DFT results

Compound; Space group; Case; Method; Result
HgPo; #225; -; r²SCAN+rVV10; "reflectivity at 450 nm 77 %; reflectivity at 550 nm 71 %; reflectivity at 633 nm 66 %; reflectivity at 650 nm 65 %"
ScCo2Ge2; I4/mmm; -; r²SCAN; "intraband plasma frequency 3.17 eV; √⟨v_F²⟩ 3.69 ×10⁵ m/s; ρλ 19.5 ×10⁻¹⁶ Ω m²; smallest principal plasma frequency 3.14 eV; ωp,max 3.22 eV; best-axis ρλ 19.0 ×10⁻¹⁶ Ω m²"
Mg4PdIn2; Cmmm; -; r²SCAN; "wavelength of the dip in R(λ) 620 nm; R at the reflectance dip 65 %"
Sr7ZrN6; #60; -; r²SCAN; "Zr–N nearest-neighbor distance 2.07 angstrom; Sr–N nearest-neighbor distance 2.50 angstrom"
Ag3Rh2NpS6; #12; -; r²SCAN shifted to the HSE06 gap; "RI at 589 nm (along b) 3.53; refractive index n for 589 nm light polarised at 35° to the c axis 3.77; real part of the refractive index at 589 nm with the electric field 20° off the a axis 3.87"
NaMn2CrCl8; P2/m; -; r²SCAN+U; "density of states effective mass for electrons 1.4 m_0; NC (300 K) 4e+19 cm^-3; energy difference from the first conduction band to the next with the same spin 0.53 eV; ΔE from CBM to opposite-spin CBM 1.65 eV; hole effective mass 2.5 m_0; hole DOS effective mass 3.3 m_0"
Y2Zn2In3; #63; -; r²SCAN; ρλ figure of merit along the worst transport axis 56.6 ×10⁻¹⁶ Ω m²
Sr2Pd4GeSi3; #115; -; r²SCAN; "unscreened Drude plasma energy 5.13 eV; unscreened plasma energy (minimum over polarisation directions) 3.31 eV; lowest plasmon frequency 13.63 eV; plasmonic FOM (−Re ε/Im ε) at 633 nm 1.2; solar absorptance of an opaque sample 30 %; fraction of daylight transmitted by a 10-nm-thick film 42 %"
Mg6RuTe2; #189; recoil-free γ-ray resonance absorption by ruthenium-99; r²SCAN; "Ru isomer shift δ (vs. Ru metal) -0.44 mm/s; ruthenium nuclear quadrupole coupling e²Qq 1.12 mm/s; electric field gradient Vzz at Ru 14.5 ×10²¹ V/m²; (Vxx − Vyy)/Vzz at the Ru site 0.00"
CsTl2OsCl8; #10; -; r²SCAN+rVV10; spacing between the uppermost valence band and the next one of like spin 0.07 eV
Ti3MnRh2Ga3; #189; -; r²SCAN; ΔEf -0.60 eV per atom
Sr5Al5Sn; #187; -; r²SCAN; "partial DOS of Sr 4d states at EF per eV and Sr atom 0.30; partial DOS of Al 3p states at EF per eV and Al atom 0.32; partial DOS of Sn 5s states at EF per eV and Sn atom 0.009; partial DOS of Sn 5p states at EF per eV and Sn atom 0.36"